Simulation summary

crystal  symmetry  functional  result
HfMoV  Imma  r2SCAN  elastic constant (C11) 292 GPa; elastic constant (C12) 135 GPa; elastic constant (C13) 156 GPa; elastic constant (C22) 245 GPa; elastic constant (C23) 147 GPa; elastic constant (C33) 249 GPa
CrS₈Ta₄  P6₃/mmc  r2SCAN  field gradient Vzz (Cr) -1.58 ×10²¹ V/m²; field gradient's asymmetry (Cr) 0.13; quadrupole coupling size (Cr) 5.72 MHz; highest NQR line (Cr) 2.87 MHz